Calculated properties

* Al5Co2 (P6_3/mmc, no. 194), Mo-on-Al substitution (next to 6 Al and 6 Co), 1-in-20 replacement: TM density of electronic states g(E) within roughly 0.4 eV on either side of the Fermi level 0.377 states/eV per atom
* ScIn4N5 (Cm), neutral N interstitial, 30-atom cell: r²SCAN+rVV10 total magnetization of the cell 1.016 μB, max. atomic spin moment ms 0.309 μB
* CaO3Sn (100) surface (Pnma, no. 62), 11.4 Å thick: HSE06 hybrid DFT calculated direct band gap 3.241 eV
* PtSSe (P-3m1, no. 164), freestanding sheet, 3-layer: DFT-LDA (remark: doubtful) ionization energy 5.04 eV
* AsMgPd2 (001) surface (Pnma, no. 62), 8.4 Å thick: r2SCAN meta-GGA average nearest-neighbor distance 2.532 angstrom, geometric slab thickness excluding atomic radii 7.295 angstrom, shortest interatomic distance d_min 2.421 angstrom
* Ti3Bi (I4/mcm): r2SCAN meta-GGA lattice constant a 10.75 angstrom, length of lattice vector c 5.310 angstrom, density 7.634 g/cm3, average nearest-neighbor distance 2.732 angstrom, shortest interatomic distance d_min 2.655 angstrom
* InNTi2 MAX phase: DFT (PBEsol) density of electronic states g(E) within roughly 0.4 eV on either side of the Fermi level 0.530 states/eV per atom
* CrF6Sr (11-20) surface (R-3m, no. 166), 10.7 Å thick: r2SCAN meta-GGA ionization energy 8.05 eV
* CaO8SrY4 (Amm2, no. 38): DFT (PBEsol) transverse wave speed cT in a polycrystalline solid 3.152 km/s, Debye characteristic temperature from elastic data 434.1 K
* CaI4Tl2 (100) surface (C2/m, no. 12), 6.5 Å thick: TM ionization energy 5.81 eV
* Ba2O2SeTeZn2 (11-20) surface (P3m1, no. 156), 4.2 Å thick: HISS+SOC ionization energy 5.14 eV
* BiSe2 (C2/m, no. 12), freestanding sheet, number of layers: 1: TASK ionization energy 5.61 eV
* HfZrAuAg (P4mm), (110) surface, 7.3 Å film: HSEsol density of electronic states g(E) within roughly 0.2 eV on either side of the Fermi level 0.591 states/eV per atom
* AlCo3Nb2 (10-10) surface (P6_3/mmc, no. 194), 12.6 Å thick: HSEsol E_vac − EF 4.36 eV
* FeGe2In3Sc3 (10-10) surface (P-62m, no. 189), 12.2 Å thick: DFT (PBEsol) surface energy per unit area 1.19 J/m2
* Bi2BrClO4Sr2 (Pm, no. 6): MACE-MPA-0 (machine-learned potential) Debye characteristic temperature from elastic data 198.5 K
* Ag3Al (11-20) surface (P-6m2, no. 187), 5.8 Å thick: DFT (PBEsol) E_vac − EF 4.25 eV
* Ba3N2OZn (110) surface (P4/mmm, no. 123), 14.4 Å thick: HSE06 hybrid DFT E_vac − E_CBM 1.55 eV
* beta-HgS (F-43m), Ag substituting for Hg, 1 in 27: HSE06 hybrid DFT max. atomic spin moment ms 0.076 μB
* BaNb2O8Sn (C2/m, no. 12): MACE-MPA-0 (machine-learned potential) mean atomic volume 18.1 Å³ per atom
* Sr2MgS3 (P-3m1), (10-10) surface, 10.5 Å film: HSE06 hybrid DFT ionization energy 4.99 eV
* H2O10U3 (P-1, no. 2), F-on-O substitution (site 5 of 5), 1-in-20 replacement: HSE06 hybrid DFT (remark: doubtful: it includes the strain energy of another functional's geometry) energy of substitution -0.86 eV
* Pd2P (Fm-3m): PET-OMat-S (machine-learned potential) mean atomic volume 15.7 Å³ per atom
* NbNi3 (0001) surface (R-3m, no. 166), 19.2 Å thick: DFT (PBEsol) E_vac − EF 4.97 eV